Simulation summary

formula; symmetry; functional; result
IrZn2; Cmcm; r²SCAN; "bare intraband plasma frequency ħω_p 5.22 eV; smallest principal Drude plasma energy ħω_p 4.06 eV; lowest plasmon energy 18.18 eV; total solar absorptance of an opaque surface 44 %; daylight transmission at 10 nm thickness 25 %; width of the energy range where the principal components of Re ε differ in sign 0.00 eV"
Mo2MnBaO8; R-3; r2SCAN+U; "Bader volume averaged over Ba sites 24.7 Å³; Bader volume averaged over Mn sites 9.7 Å³; Bader volume averaged over Mo sites 10.7 Å³; Bader volume averaged over O sites 15.2 Å³"
Ba5Re3O18N; P6_3cm; r²SCAN; me* 15.00 m_e
Pt3ScCa2Ge4; P-4m2; r²SCAN; "unscreened plasma frequency 4.12 eV; root-mean-square Fermi velocity 5.19 ×10⁵ m/s; ρλ 15.7 ×10⁻¹⁶ Ω m²; smallest principal plasma frequency 3.12 eV; ωp,max 4.53 eV; product of resistivity and electron mean free path along the most favourable axis 13.2 ×10⁻¹⁶ Ω m²"